DFT results

bare Si<sub>0.5</sub>Ge<sub>0.5</sub>(100) surface, buckled-dimer p(2×2) phase, etch step (*Ge)(*GeCl)(*Si)SiCl → the surface without it + SiCl2(g) (SiCl2 leaving, with its neighbour's Cl; once the site has reacted with 1 Cl2), lateral cell size: 1.22 nm² | HSE06-D3(BJ)//r²SCAN+rVV10 (remark: its k-points omit Γ, so the gap may be too wide; one random arrangement of the alloy) | calculated pre-reaction bandgap of the thin slab with surface states 1.05 eV | slab HOMO energy vs. vacuum before the reaction step -5.85 eV | position of the slab's lowest empty level prior to reaction, with the vacuum level set to zero -4.80 eV
H-Ge(100) surface (2×1, 1 H on each dimer atom), etch step (*Ge)2Ge(OH)2 + H2O(g) + H2O(g) → (*Ge)Ge(OH)3 + *GeH + H2O(g) (H2O breaking the Ge-Ge back bond, with a second H2O as the proton's relay; once the site has reacted with 1 H2O), lateral cell size: 1.28 nm² | r²SCAN+rVV10 (remark: its k-points omit Γ, so the gap may be too wide) | calculated pre-reaction bandgap of the thin slab with surface states 1.44 eV | calculated thin-slab bandgap (transition state, surface states included) 1.32 eV | calculated electronic gap of the thin product slab (surface states included, no gas-phase products present) 1.49 eV
low-cristobalite SiO<sub>2</sub>(101) carrying 4.9 single (Q³) SiOH groups per 100 Å², reaction O-SiMe2Cl* + H2O → O-SiMe2(OH)* + HCl (co-reactant's ligand exchange; following O-H* + SiMe2Cl2 → O-SiMe2Cl* + HCl; the grafted Si is bonded to one O of the surface), computational cell spanning 1.63 nm^2 | HSE06-D3(BJ)//r²SCAN+rVV10 | calculated pre-reaction bandgap of the thin slab with surface states included 7.33 eV | slab HOMO energy vs. vacuum before reaction -8.48 eV | slab ε<sub>LUMO</sub> referenced to the vacuum level (before reaction) -1.14 eV | calculated electronic gap of the thin slab model with its surface states in the TS structure 6.07 eV | calculated final-state band gap E<sub>g</sub> of the thin slab (with surface states, without any gas-phase product) 7.13 eV | energy of the slab's highest occupied state with respect to vacuum after reaction and desorption of any gaseous byproduct -8.37 eV
Si(100)-(2×1), with one H on each dimer atom, etch step (*Si)2(*SiH)Si• + C2F6(g) → (*Si)2(*SiH)SiF + CF3(CF2)(g) (the dangling bond taking F from C2F6), 1.18 nm² cell | HSE06-D3(BJ)//r²SCAN+rVV10 (remark: its k-points omit Γ, so the gap may be too wide) | calculated pre-reaction bandgap of the thin slab with surface states 1.47 eV | slab HOMO energy vs. vacuum before the reaction step -5.29 eV | position of the slab's lowest empty level prior to reaction, with the vacuum level set to zero -3.82 eV | calculated thin-slab bandgap (transition state, surface states included) 1.03 eV | calculated electronic gap of the thin product slab (surface states included, no gas-phase products present) 2.09 eV | E<sub>HOMO</sub> − E<sub>vac</sub> of the slab (after the step, any gaseous product desorbed) -5.70 eV
amorphous Si3N4 with 4.3 NH2 and 4.3 NH per nm², reaction N-H* + InMe3 → N-InMe2* + CH4 (first ligand exchange), computational cell spanning 1.16 nm^2 | HSE06-D3(BJ)//r²SCAN+rVV10 (remark: one patch of a glass that a learned potential made) | calculated pre-reaction bandgap of the thin slab with surface states included 4.34 eV | slab HOMO energy vs. vacuum before reaction -5.17 eV | slab ε<sub>LUMO</sub> referenced to the vacuum level (before reaction) -0.83 eV | calculated electronic gap of the thin slab model with its surface states in the TS structure 4.07 eV